Relaxed structures from a DFT study of P at the coincidence interface of Cu(111) with Al-terminated α-Al2O3(0001)

They can include metastable forms and reference structures, such as a clean host or a free molecule. Learned potentials proposed many of the starting structures, and made any amorphous part.

A periodic cell (Al32Cu94O48P), relaxed in r2SCAN with the first 29 atoms held:
175
Lattice="8.8491 2.1896 0 -6.3208 6.5688 0 0 0 25.072" pbc="T T T"
O 0.329 1.472 20.946
O -5.209 5.547 20.946
O 1.09 8.306 20.946
O -2.054 2.278 20.986
O 4.766 2.576 20.965
O 2.378 3.343 20.965
O -0.176 3.919 20.971
O -2.837 4.761 20.971
O 4.236 5.027 20.965
O 1.584 5.838 20.986
O -0.777 6.645 20.971
O -3.319 7.209 20.986
Al 1.89 1.812 21.514
Al 6.335 2.918 21.514
Al -1.263 5.108 21.515
Al 3.155 6.215 21.514
Cu -2.489 2.88 23.58
Cu 0.013 2.957 23.582
Cu -3.765 5.079 23.582
Cu 1.279 5.161 23.58
Cu -2.58 7.284 23.58
Cu -0.038 7.289 23.582
Cu 2.517 2.939 23.73
Cu 5.046 2.898 23.73
Cu 3.817 5.109 23.73
Cu 1.235 0.764 23.788
Cu 7.571 2.875 23.788
Cu 2.574 7.307 23.788
Cu -1.263 5.108 23.91
Cu -1.267 2.207 0.648
Cu -3.792 6.537 0.647
Cu 1.22 6.561 0.645
Cu 1.231 2.2 0.689
Cu 3.763 2.175 0.661
Cu 6.3 2.159 0.69
Cu -2.574 4.335 0.683
Cu 0.03 4.363 0.689
Cu 2.515 4.39 0.661
Cu 5.054 4.36 0.664
Cu -1.297 6.605 0.687
Cu 3.8 6.566 0.692
Cu 2.515 8.75 0.734
Cu -0.034 1.45 2.747
Cu 2.489 1.436 2.718
Cu 5.015 1.453 2.747
Cu -1.293 3.637 2.724
Cu 1.243 3.634 2.746
Cu 3.758 3.634 2.722
Cu 6.298 3.632 2.721
Cu -2.559 5.816 2.722
Cu -0.038 5.824 2.722
Cu 2.493 5.833 2.722
Cu 5.019 5.81 2.748
Cu 1.228 8.009 2.746
Cu -5.08 5.819 2.752
Cu 1.214 0.709 4.807
Cu -2.569 2.895 4.795
Cu -0.052 2.9 4.798
Cu 2.478 2.897 4.796
Cu 5.007 2.902 4.793
Cu 7.537 2.903 4.811
Cu -3.832 5.085 4.803
Cu -1.311 5.087 4.792
Cu 1.216 5.097 4.789
Cu 3.74 5.085 4.8
Cu -2.586 7.274 4.786
Cu -0.048 7.274 4.791
Cu 2.48 7.285 4.81
Cu 3.714 2.156 6.848
Cu -0.067 4.349 6.847
Cu -1.331 6.54 6.837
Cu -1.33 2.159 6.895
Cu 1.193 2.158 6.866
Cu 6.255 2.157 6.853
Cu 8.783 2.177 6.896
Cu -2.58 4.344 6.868
Cu 4.997 4.337 6.856
Cu 2.46 4.36 6.86
Cu -3.861 6.538 6.873
Cu 1.205 6.547 6.87
Cu 3.731 6.545 6.854
Cu 4.944 1.425 8.876
Cu 1.204 3.639 8.888
Cu 3.696 3.605 8.899
Cu -5.154 5.813 8.939
Cu -2.583 5.81 8.911
Cu -0.077 5.805 8.889
Cu 4.986 5.769 8.881
Cu 1.188 8.012 8.936
Cu -0.078 1.438 9.005
Cu 2.442 1.405 8.953
Cu -1.357 3.615 8.965
Cu 6.233 3.582 8.96
Cu 2.456 5.823 8.952
P -0.012 3.045 10.84
Cu -3.866 4.978 10.837
Cu -0.194 7.261 10.844
Cu 4.923 2.833 10.964
Cu 2.384 2.898 11.015
Cu 3.728 5.063 10.959
Cu 1.121 0.656 11.143
Cu -2.638 2.833 11.106
Cu 7.46 2.789 11.113
Cu -1.381 5.079 11.077
Cu 1.184 5.092 11.107
Cu -2.653 7.256 11.061
Cu 2.44 7.265 11.069
Cu -0.715 2.355 12.764
Cu 3.769 3.645 12.867
Cu -3.798 6.04 12.854
Cu 0.797 6.825 12.851
Al 4.449 1.101 13.631
Al -3.165 3.296 13.648
Al 2.547 8.724 13.639
Al 1.284 4.375 13.686
O -1.054 1.163 14.321
O 0.778 2.847 14.293
O -1.601 3.614 14.323
O 5.206 3.969 14.344
O -4.222 4.485 14.317
O -0.311 7.986 14.298
O 3.381 2.265 14.354
O 2.832 4.705 14.368
O 0.214 5.545 14.366
O -2.371 6.169 14.351
O -4.778 6.902 14.384
O 2.058 7.24 14.378
Al 1.901 1.836 15.295
Al 6.324 2.908 15.278
Al -1.265 5.102 15.29
Al 3.188 6.202 15.308
Al -0.629 2.557 15.604
Al 3.807 3.646 15.638
Al -3.783 5.844 15.633
Al 0.64 6.926 15.635
O 0.522 1.491 16.534
O 7.311 1.898 16.533
O 4.957 2.57 16.54
O 2.295 3.188 16.543
O -0.275 4.083 16.536
O 6.72 4.277 16.53
O -2.633 4.766 16.542
O 4.156 5.18 16.549
O -0.866 6.468 16.545
O 2.883 0.808 16.552
O 1.797 5.86 16.554
O 3.567 7.562 16.552
Al 0.006 0.002 17.452
Al -3.148 3.28 17.462
Al 1.268 4.378 17.463
Al -1.891 7.661 17.464
Al 1.902 1.825 17.905
Al 6.325 2.917 17.898
Al -1.26 5.109 17.905
Al 3.167 6.202 17.912
O -0.973 1.039 18.752
O 3.455 2.131 18.766
O 0.856 3.017 18.758
O -1.772 3.61 18.763
O 5.285 4.109 18.763
O -4.127 4.32 18.761
O 2.653 4.703 18.769
O 0.292 5.412 18.766
O -2.301 6.3 18.767
O -4.93 6.895 18.756
O 2.119 7.394 18.757
O -0.507 7.987 18.757
Al -0.633 2.553 19.8
Al 3.795 3.648 19.811
Al -3.788 5.841 19.802
Al 0.636 6.93 19.801
Al 4.433 1.1 20.039
Al 1.267 4.369 20.04
Al 5.683 5.476 20.039
Al -6.319 6.568 20.023

A periodic cell (Al32Cu94O48P), relaxed in r2SCAN with the first 29 atoms held:
175
Lattice="8.8491 2.1896 0 -6.3208 6.5688 0 0 0 25.072" pbc="T T T"
O 0.329 1.472 20.946
O -5.209 5.547 20.946
O 1.09 8.306 20.946
O -2.054 2.278 20.986
O 4.766 2.576 20.965
O 2.378 3.343 20.965
O -0.176 3.919 20.971
O -2.837 4.761 20.971
O 4.236 5.027 20.965
O 1.584 5.838 20.986
O -0.777 6.645 20.971
O -3.319 7.209 20.986
Al 1.89 1.812 21.514
Al 6.335 2.918 21.514
Al -1.263 5.108 21.515
Al 3.155 6.215 21.514
Cu -2.489 2.88 23.58
Cu 0.013 2.957 23.582
Cu -3.765 5.079 23.582
Cu 1.279 5.161 23.58
Cu -2.58 7.284 23.58
Cu -0.038 7.289 23.582
Cu 2.517 2.939 23.73
Cu 5.046 2.898 23.73
Cu 3.817 5.109 23.73
Cu 1.235 0.764 23.788
Cu 7.571 2.875 23.788
Cu 2.574 7.307 23.788
Cu -1.263 5.108 23.91
Cu -1.231 2.227 0.645
Cu -3.758 6.557 0.648
Cu 1.253 6.581 0.65
Cu 0.017 0.011 0.731
Cu 1.266 2.219 0.688
Cu 3.794 2.196 0.662
Cu 6.331 2.177 0.692
Cu -2.541 4.354 0.691
Cu 0.065 4.385 0.684
Cu 2.548 4.406 0.66
Cu 5.089 4.382 0.658
Cu -1.263 6.623 0.685
Cu 3.835 6.588 0.685
Cu 0.032 1.487 2.744
Cu 2.553 1.474 2.717
Cu 5.079 1.488 2.745
Cu -1.228 3.673 2.725
Cu 1.308 3.672 2.742
Cu 3.824 3.671 2.719
Cu 6.361 3.669 2.715
Cu -5.019 5.857 2.747
Cu -2.496 5.853 2.727
Cu 0.025 5.861 2.723
Cu 2.558 5.869 2.715
Cu 5.082 5.851 2.745
Cu 1.291 8.046 2.748
Cu 1.312 0.764 4.807
Cu -2.481 2.949 4.789
Cu 0.046 2.954 4.795
Cu 2.576 2.953 4.791
Cu 5.1 2.954 4.79
Cu 7.633 2.958 4.802
Cu -3.745 5.145 4.804
Cu -1.217 5.141 4.795
Cu 3.837 5.143 4.79
Cu 1.311 5.151 4.784
Cu -2.493 7.328 4.789
Cu 0.045 7.328 4.793
Cu 2.572 7.33 4.805
Cu 6.383 2.229 6.844
Cu 0.063 4.418 6.848
Cu 2.595 4.44 6.844
Cu -1.205 6.611 6.842
Cu 0.059 0.042 6.866
Cu -1.21 2.235 6.873
Cu 1.325 2.234 6.864
Cu 3.839 2.228 6.852
Cu -2.466 4.422 6.85
Cu 5.116 4.405 6.856
Cu -3.734 6.617 6.893
Cu 1.325 6.609 6.877
Cu 3.854 6.614 6.86
Cu 0.063 1.503 8.922
Cu 5.115 1.51 8.87
Cu -1.199 3.717 8.935
Cu 1.366 3.741 8.876
Cu 3.85 3.699 8.91
Cu 6.402 3.684 8.943
Cu -4.992 5.908 8.946
Cu -2.424 5.907 8.92
Cu 0.075 5.858 8.906
Cu 5.144 5.854 8.873
Cu 1.347 8.094 8.925
Cu 2.593 1.511 8.984
Cu 2.618 5.944 8.967
Cu -3.674 5.063 10.824
Cu 0.001 7.369 10.823
Cu 0.189 3.047 10.881
P 2.585 3.02 10.919
Cu 5.155 2.937 10.96
Cu 3.945 5.167 10.989
Cu 1.321 0.782 11.127
Cu -2.409 2.955 11.059
Cu 7.692 2.965 11.065
Cu -1.165 5.181 11.091
Cu 1.385 5.183 11.081
Cu -2.481 7.344 11.128
Cu 2.616 7.395 11.132
Cu 3.735 3.562 12.805
Cu 0.838 6.782 12.849
Cu -0.808 2.442 12.85
Cu -3.805 6.041 12.861
Al 5.664 5.478 13.62
Al 2.521 8.745 13.633
Al 1.223 4.364 13.685
Al -1.871 7.632 13.664
O 3.361 2.243 14.341
O 0.75 2.835 14.305
O 5.174 3.947 14.292
O -4.241 4.47 14.305
O 2.796 4.689 14.325
O -0.317 7.976 14.312
O -1.071 1.151 14.364
O -1.639 3.602 14.357
O 0.183 5.544 14.379
O -2.394 6.146 14.376
O -4.797 6.892 14.38
O 2.045 7.247 14.376
Al 1.884 1.821 15.295
Al 6.298 2.903 15.278
Al -1.283 5.091 15.314
Al 3.166 6.186 15.287
Al -0.648 2.54 15.629
Al 3.782 3.636 15.611
Al -3.803 5.83 15.636
Al 0.624 6.926 15.638
O 0.511 1.482 16.545
O 7.291 1.892 16.546
O 4.933 2.567 16.528
O 2.279 3.182 16.532
O -0.291 4.073 16.548
O 6.694 4.269 16.535
O 4.141 5.168 16.527
O 1.783 5.851 16.545
O 3.549 7.55 16.548
O 2.868 0.799 16.552
O -2.652 4.76 16.555
O -0.878 6.461 16.556
Al 1.258 4.371 17.463
Al 5.68 5.463 17.462
Al -1.904 7.658 17.464
Al 2.522 8.751 17.455
Al 1.892 1.819 17.906
Al 6.316 2.913 17.899
Al -1.27 5.104 17.916
Al 3.155 6.197 17.903
O -0.98 1.036 18.755
O 3.446 2.128 18.764
O 0.851 3.013 18.759
O -1.781 3.604 18.767
O 5.275 4.105 18.762
O -4.139 4.314 18.758
O 2.647 4.699 18.763
O 0.286 5.409 18.768
O -2.309 6.298 18.771
O -4.937 6.889 18.757
O 2.113 7.388 18.757
O -0.516 7.984 18.758
Al -0.636 2.551 19.801
Al 3.792 3.647 19.81
Al -3.793 5.838 19.802
Al 0.632 6.929 19.801
Al 4.431 1.099 20.04
Al 1.266 4.369 20.04
Al 5.68 5.475 20.039
Al 2.528 8.757 20.024

A periodic cell (Al32Cu94O48P), relaxed in r2SCAN with the first 29 atoms held:
175
Lattice="8.8491 2.1896 0 -6.3208 6.5688 0 0 0 25.072" pbc="T T T"
O 0.329 1.472 20.946
O -5.209 5.547 20.946
O 1.09 8.306 20.946
O -2.054 2.278 20.986
O 4.766 2.576 20.965
O 2.378 3.343 20.965
O -0.176 3.919 20.971
O -2.837 4.761 20.971
O 4.236 5.027 20.965
O 1.584 5.838 20.986
O -0.777 6.645 20.971
O -3.319 7.209 20.986
Al 1.89 1.812 21.514
Al 6.335 2.918 21.514
Al -1.263 5.108 21.515
Al 3.155 6.215 21.514
Cu -2.489 2.88 23.58
Cu 0.013 2.957 23.582
Cu -3.765 5.079 23.582
Cu 1.279 5.161 23.58
Cu -2.58 7.284 23.58
Cu -0.038 7.289 23.582
Cu 2.517 2.939 23.73
Cu 5.046 2.898 23.73
Cu 3.817 5.109 23.73
Cu 1.235 0.764 23.788
Cu 7.571 2.875 23.788
Cu 2.574 7.307 23.788
Cu -1.263 5.108 23.91
Cu -1.25 2.204 0.648
Cu -3.775 6.533 0.644
Cu 1.238 6.556 0.645
Cu 1.248 2.197 0.689
Cu 3.777 2.172 0.658
Cu 6.315 2.155 0.686
Cu -2.554 4.33 0.684
Cu 0.048 4.36 0.682
Cu 2.533 4.384 0.661
Cu 5.071 4.359 0.659
Cu -1.28 6.604 0.685
Cu 3.817 6.565 0.689
Cu 2.53 8.749 0.73
Cu 0 1.444 2.747
Cu 2.522 1.431 2.715
Cu 5.047 1.447 2.741
Cu -1.256 3.631 2.724
Cu 1.277 3.629 2.743
Cu 3.794 3.626 2.716
Cu 6.328 3.627 2.717
Cu -5.05 5.816 2.742
Cu -2.526 5.81 2.72
Cu -0.008 5.818 2.717
Cu 2.525 5.825 2.716
Cu 5.053 5.807 2.742
Cu 1.258 8.003 2.739
Cu 1.267 0.7 4.809
Cu -2.522 2.892 4.788
Cu 0.003 2.888 4.797
Cu 2.53 2.889 4.791
Cu 5.052 2.892 4.79
Cu 7.584 2.892 4.797
Cu -3.79 5.085 4.794
Cu -1.266 5.08 4.789
Cu 1.26 5.089 4.783
Cu 3.79 5.075 4.782
Cu -2.538 7.266 4.787
Cu -0.005 7.265 4.787
Cu 2.526 7.272 4.794
Cu 6.32 2.15 6.839
Cu -0.003 4.332 6.839
Cu 5.063 4.333 6.844
Cu 2.525 4.354 6.84
Cu -1.266 6.529 6.844
Cu 3.79 6.528 6.835
Cu -1.266 2.148 6.869
Cu 1.268 2.142 6.871
Cu 3.77 2.149 6.852
Cu -2.531 4.352 6.851
Cu -3.794 6.531 6.896
Cu 1.262 6.533 6.863
Cu 2.518 8.715 6.863
Cu 5.036 1.446 8.844
Cu 0.004 1.389 8.924
Cu -1.297 3.608 8.902
Cu 1.294 3.614 8.88
Cu 3.784 3.619 8.88
Cu 0.013 5.744 8.894
Cu -5.094 5.775 8.914
Cu -2.487 5.818 8.937
Cu 2.526 5.812 8.933
Cu 5.062 5.772 8.867
Cu 1.24 7.987 8.939
Cu 2.522 1.395 9.011
Cu 6.33 3.588 8.956
Cu 0.051 2.924 10.811
Cu -3.802 4.96 10.831
Cu -0.177 7.23 10.83
Cu 3.798 5.076 10.934
Cu 5.019 2.846 10.966
Cu 2.509 2.894 11.005
Cu 1.209 0.664 11.1
Cu -2.549 2.827 11.083
Cu 7.586 2.843 11.104
Cu -1.288 5.007 11.064
Cu 1.263 5.069 11.078
Cu 2.488 7.279 11.062
P -2.621 7.219 11.2
Cu -0.831 2.437 12.842
Cu 0.852 6.811 12.831
Cu 3.806 3.71 12.862
Cu -3.798 6.038 12.851
Al -0.004 0.004 13.634
Al -3.172 3.3 13.64
Al 1.259 4.357 13.644
Al 4.437 1.099 13.692
O 3.359 2.283 14.332
O 0.753 2.849 14.307
O -4.232 4.492 14.299
O -0.313 7.997 14.293
O -1.065 1.163 14.373
O -1.625 3.617 14.358
O 5.196 3.979 14.353
O 2.804 4.71 14.357
O 0.208 5.547 14.352
O -2.377 6.161 14.368
O -4.786 6.908 14.371
O 2.054 7.26 14.37
Al 1.887 1.84 15.292
Al 6.312 2.911 15.294
Al -1.26 5.106 15.302
Al 3.174 6.207 15.294
Al -0.638 2.554 15.629
Al 3.789 3.655 15.633
Al -3.79 5.845 15.634
Al 0.638 6.929 15.625
O 2.88 0.812 16.544
O 0.52 1.49 16.546
O 7.298 1.895 16.543
O 4.941 2.573 16.535
O 2.286 3.191 16.541
O -0.281 4.086 16.547
O 6.709 4.277 16.55
O -2.64 4.77 16.549
O 4.149 5.187 16.542
O 1.79 5.864 16.549
O -0.867 6.473 16.544
O 3.56 7.565 16.546
Al -0.001 0.001 17.454
Al -3.158 3.284 17.465
Al 1.264 4.383 17.464
Al -1.896 7.662 17.464
Al 1.896 1.826 17.905
Al 6.321 2.919 17.905
Al -1.264 5.109 17.91
Al 3.162 6.204 17.906
O -0.976 1.039 18.757
O 3.45 2.131 18.765
O 0.853 3.019 18.76
O -1.776 3.611 18.768
O 5.278 4.111 18.766
O -4.133 4.321 18.761
O 2.65 4.705 18.766
O 0.289 5.414 18.768
O -2.304 6.302 18.767
O -4.932 6.894 18.757
O 2.117 7.394 18.757
O -0.512 7.988 18.759
Al -0.634 2.554 19.801
Al 3.793 3.649 19.811
Al -3.79 5.841 19.802
Al 0.634 6.931 19.802
Al 0.001 0 20.024
Al 4.432 1.1 20.04
Al 1.266 4.37 20.04
Al 5.681 5.476 20.04

A periodic cell (Al32Cu94O48P), relaxed in r2SCAN with the first 29 atoms held:
175
Lattice="8.8491 2.1896 0 -6.3208 6.5688 0 0 0 25.072" pbc="T T T"
O 0.329 1.472 20.946
O -5.209 5.547 20.946
O 1.09 8.306 20.946
O -2.054 2.278 20.986
O 4.766 2.576 20.965
O 2.378 3.343 20.965
O -0.176 3.919 20.971
O -2.837 4.761 20.971
O 4.236 5.027 20.965
O 1.584 5.838 20.986
O -0.777 6.645 20.971
O -3.319 7.209 20.986
Al 1.89 1.812 21.514
Al 6.335 2.918 21.514
Al -1.263 5.108 21.515
Al 3.155 6.215 21.514
Cu -2.489 2.88 23.58
Cu 0.013 2.957 23.582
Cu -3.765 5.079 23.582
Cu 1.279 5.161 23.58
Cu -2.58 7.284 23.58
Cu -0.038 7.289 23.582
Cu 2.517 2.939 23.73
Cu 5.046 2.898 23.73
Cu 3.817 5.109 23.73
Cu 1.235 0.764 23.788
Cu 7.571 2.875 23.788
Cu 2.574 7.307 23.788
Cu -1.263 5.108 23.91
Cu -1.233 2.192 0.647
Cu -3.76 6.522 0.64
Cu 1.254 6.544 0.647
Cu 6.329 2.142 0.686
Cu 1.265 2.186 0.69
Cu 3.794 2.16 0.658
Cu -2.54 4.317 0.685
Cu 0.062 4.35 0.679
Cu 5.086 4.347 0.659
Cu 2.549 4.372 0.661
Cu -1.262 6.59 0.691
Cu 3.832 6.553 0.685
Cu 2.545 8.738 0.728
Cu 0.029 1.422 2.743
Cu 2.552 1.408 2.711
Cu 5.078 1.425 2.745
Cu -1.23 3.608 2.721
Cu 1.306 3.608 2.741
Cu 3.823 3.606 2.72
Cu 6.358 3.603 2.717
Cu -5.021 5.791 2.738
Cu -2.499 5.788 2.719
Cu 0.024 5.795 2.724
Cu 2.555 5.802 2.715
Cu 5.081 5.783 2.741
Cu 1.288 7.98 2.738
Cu 1.31 0.664 4.793
Cu -2.481 2.854 4.787
Cu 0.041 2.857 4.791
Cu 2.573 2.855 4.787
Cu 5.096 2.858 4.793
Cu 7.63 2.858 4.799
Cu -3.748 5.045 4.791
Cu -1.223 5.046 4.788
Cu 3.835 5.045 4.793
Cu 1.309 5.051 4.786
Cu -2.493 7.231 4.786
Cu 0.044 7.234 4.789
Cu 2.571 7.234 4.794
Cu 1.318 2.102 6.845
Cu 6.375 2.105 6.848
Cu 0.054 4.292 6.839
Cu 2.592 4.304 6.847
Cu -1.206 6.488 6.839
Cu -1.214 2.103 6.871
Cu 3.83 2.1 6.85
Cu -2.47 4.295 6.85
Cu 5.12 4.283 6.853
Cu -3.735 6.474 6.872
Cu 1.322 6.482 6.865
Cu 3.851 6.49 6.859
Cu 2.589 8.667 6.855
Cu 0.059 1.346 8.893
Cu 2.577 1.346 8.936
Cu 5.087 1.373 8.877
Cu -1.201 3.542 8.929
Cu 3.866 3.537 8.904
Cu 1.362 3.583 8.874
Cu -4.987 5.733 8.948
Cu -2.4 5.732 8.918
Cu 0.078 5.704 8.898
Cu 5.14 5.704 8.876
Cu 2.606 5.759 8.942
Cu 1.326 7.935 8.903
Cu 6.407 3.518 8.975
Cu -0.004 7.202 10.802
Cu 0.192 2.827 10.854
Cu -3.629 4.867 10.877
Cu 3.909 4.997 10.936
P 1.445 0.492 10.972
Cu 2.615 2.804 10.974
Cu 5.144 2.767 11.029
Cu -2.436 2.763 11.057
Cu -1.128 4.937 11.085
Cu 1.385 5.022 11.092
Cu -2.431 7.171 11.069
Cu 2.609 7.227 11.069
Cu 7.767 2.812 11.152
Cu -3.822 6.124 12.813
Cu 0.91 6.833 12.833
Cu -0.851 2.51 12.865
Cu 3.798 3.636 12.865
Al 4.467 1.117 13.639
Al 1.251 4.362 13.642
Al 5.654 5.503 13.63
Al 8.802 2.204 13.697
O 3.365 2.269 14.343
O 0.743 2.858 14.311
O -4.25 4.503 14.297
O 2.8 4.709 14.349
O 0.2 5.56 14.336
O -2.395 6.181 14.329
O -0.309 8.006 14.32
O -1.086 1.195 14.384
O -1.648 3.633 14.364
O 5.187 3.989 14.351
O -4.807 6.924 14.356
O 2.048 7.263 14.403
Al 1.882 1.847 15.291
Al 6.296 2.924 15.305
Al -1.275 5.128 15.285
Al 3.173 6.2 15.301
Al -0.649 2.57 15.64
Al 3.782 3.655 15.631
Al -3.801 5.849 15.617
Al 0.628 6.939 15.633
O 2.869 0.814 16.538
O 0.511 1.496 16.545
O 4.933 2.584 16.545
O 2.279 3.195 16.54
O -0.288 4.102 16.542
O -2.649 4.781 16.539
O 4.142 5.188 16.544
O -0.88 6.48 16.538
O 3.555 7.57 16.546
O 7.292 1.905 16.552
O 6.702 4.287 16.556
O 1.783 5.867 16.552
Al -0.005 0.005 17.457
Al 4.415 1.099 17.462
Al -3.165 3.294 17.465
Al 1.258 4.386 17.465
Al 1.891 1.829 17.904
Al 6.316 2.924 17.911
Al -1.268 5.114 17.904
Al 3.156 6.207 17.908
O -0.978 1.042 18.761
O 3.445 2.133 18.765
O 0.849 3.022 18.758
O -1.779 3.617 18.766
O 5.275 4.115 18.769
O -4.136 4.324 18.76
O 2.646 4.707 18.767
O 0.285 5.417 18.767
O -2.308 6.305 18.764
O -4.935 6.897 18.757
O 2.114 7.397 18.758
O -0.516 7.99 18.759
Al -0.636 2.556 19.802
Al 3.791 3.65 19.811
Al -3.792 5.843 19.802
Al 0.633 6.932 19.802
Al 0 0 20.025
Al 4.431 1.101 20.039
Al 1.265 4.371 20.04
Al 5.68 5.477 20.04

A periodic cell (Al32Cu94O48P), relaxed in r2SCAN with the first 29 atoms held:
175
Lattice="8.8491 2.1896 0 -6.3208 6.5688 0 0 0 25.072" pbc="T T T"
O 0.329 1.472 20.946
O -5.209 5.547 20.946
O 1.09 8.306 20.946
O -2.054 2.278 20.986
O 4.766 2.576 20.965
O 2.378 3.343 20.965
O -0.176 3.919 20.971
O -2.837 4.761 20.971
O 4.236 5.027 20.965
O 1.584 5.838 20.986
O -0.777 6.645 20.971
O -3.319 7.209 20.986
Al 1.89 1.812 21.514
Al 6.335 2.918 21.514
Al -1.263 5.108 21.515
Al 3.155 6.215 21.514
Cu -2.489 2.88 23.58
Cu 0.013 2.957 23.582
Cu -3.765 5.079 23.582
Cu 1.279 5.161 23.58
Cu -2.58 7.284 23.58
Cu -0.038 7.289 23.582
Cu 2.517 2.939 23.73
Cu 5.046 2.898 23.73
Cu 3.817 5.109 23.73
Cu 1.235 0.764 23.788
Cu 7.571 2.875 23.788
Cu 2.574 7.307 23.788
Cu -1.263 5.108 23.91
Cu -1.25 2.212 0.642
Cu -3.777 6.542 0.642
Cu 1.237 6.564 0.643
Cu 1.247 2.204 0.686
Cu 3.777 2.182 0.66
Cu 6.316 2.163 0.684
Cu -2.56 4.339 0.678
Cu 0.049 4.368 0.679
Cu 2.533 4.392 0.66
Cu 5.07 4.365 0.66
Cu -1.281 6.612 0.679
Cu 3.816 6.573 0.685
Cu 2.529 8.755 0.727
Cu 2.519 1.447 2.713
Cu -0.005 1.458 2.739
Cu 5.049 1.463 2.738
Cu -1.263 3.646 2.708
Cu 1.275 3.643 2.737
Cu 3.791 3.642 2.724
Cu 6.327 3.638 2.713
Cu -5.053 5.832 2.739
Cu -2.528 5.827 2.708
Cu -0.007 5.832 2.709
Cu 2.526 5.841 2.713
Cu 5.048 5.821 2.737
Cu 1.26 8.017 2.738
Cu 1.257 0.723 4.798
Cu -2.528 2.904 4.772
Cu -0.01 2.909 4.775
Cu 2.523 2.912 4.794
Cu 5.054 2.91 4.795
Cu 7.582 2.907 4.8
Cu -3.794 5.108 4.776
Cu -1.268 5.101 4.766
Cu 1.265 5.109 4.774
Cu 3.79 5.102 4.794
Cu -2.541 7.291 4.772
Cu 0.001 7.286 4.777
Cu 2.528 7.293 4.8
Cu 1.244 2.179 6.85
Cu -2.542 4.368 6.808
Cu -0.004 4.359 6.806
Cu -1.265 6.562 6.807
Cu -1.276 2.167 6.861
Cu 3.768 2.175 6.851
Cu 6.32 2.164 6.851
Cu 2.531 4.384 6.852
Cu 5.062 4.351 6.853
Cu -3.804 6.566 6.861
Cu 1.269 6.556 6.86
Cu 3.795 6.568 6.851
Cu 2.522 8.746 6.878
Cu -1.306 3.636 8.846
Cu 0.012 5.793 8.846
Cu -2.514 5.857 8.848
Cu -0.014 1.439 8.946
Cu 5.018 1.472 8.87
Cu 3.788 3.635 8.909
Cu 1.298 3.65 8.869
Cu -5.064 5.835 8.945
Cu 5.044 5.785 8.87
Cu 1.268 8.012 8.947
Cu 2.491 1.447 8.962
Cu 6.33 3.609 8.963
Cu 2.539 5.851 8.96
Cu 0.02 3.029 10.827
Cu -3.703 5.011 10.832
P -1.269 5.093 10.76
Cu -0.127 7.244 10.831
Cu 2.488 2.944 10.991
Cu 5.036 2.856 10.99
Cu 3.837 5.107 10.987
Cu 1.204 0.753 11.106
Cu 7.576 2.838 11.111
Cu -2.51 2.857 11.101
Cu 1.288 5.14 11.099
Cu -2.586 7.289 11.097
Cu 2.583 7.313 11.102
Cu 0.877 6.915 12.849
Cu -0.769 2.344 12.851
Cu 3.791 3.644 12.873
Cu -3.899 6.053 12.851
Al 4.441 1.109 13.648
Al 1.272 4.354 13.649
Al 5.667 5.475 13.649
Al 2.529 8.756 13.663
O 0.761 2.844 14.311
O -1.615 3.606 14.317
O -4.234 4.484 14.311
O 0.212 5.553 14.317
O -2.387 6.161 14.317
O -0.317 7.991 14.311
O -1.06 1.15 14.406
O 3.368 2.269 14.362
O 5.198 3.967 14.363
O 2.813 4.704 14.362
O -4.79 6.908 14.405
O 2.061 7.26 14.404
Al 1.892 1.84 15.308
Al 6.308 2.904 15.309
Al -1.263 5.106 15.261
Al 3.179 6.197 15.308
Al -0.639 2.552 15.63
Al 3.793 3.647 15.641
Al -3.788 5.843 15.63
Al 0.636 6.925 15.63
O -0.28 4.09 16.529
O -2.636 4.764 16.529
O -0.875 6.467 16.529
O 2.881 0.806 16.553
O 0.52 1.493 16.558
O 7.295 1.889 16.558
O 4.943 2.573 16.551
O 2.288 3.189 16.55
O 6.71 4.278 16.553
O 4.148 5.18 16.551
O 1.789 5.859 16.552
O 3.564 7.559 16.557
Al -3.156 3.284 17.464
Al 1.262 4.379 17.464
Al -1.895 7.658 17.464
Al 2.529 8.756 17.457
Al 1.897 1.824 17.912
Al 6.321 2.917 17.912
Al -1.263 5.107 17.893
Al 3.162 6.202 17.912
O -0.976 1.038 18.762
O 3.451 2.129 18.77
O 0.852 3.019 18.761
O -1.774 3.613 18.763
O 5.28 4.111 18.77
O -4.13 4.32 18.761
O 2.649 4.704 18.77
O 0.287 5.413 18.763
O -2.303 6.298 18.763
O -4.932 6.894 18.762
O 2.118 7.392 18.762
O -0.512 7.984 18.761
Al -0.634 2.554 19.8
Al 3.793 3.648 19.811
Al -3.789 5.84 19.801
Al 0.634 6.929 19.801
Al 4.432 1.099 20.039
Al 1.266 4.37 20.039
Al 5.682 5.476 20.039
Al -6.32 6.568 20.025
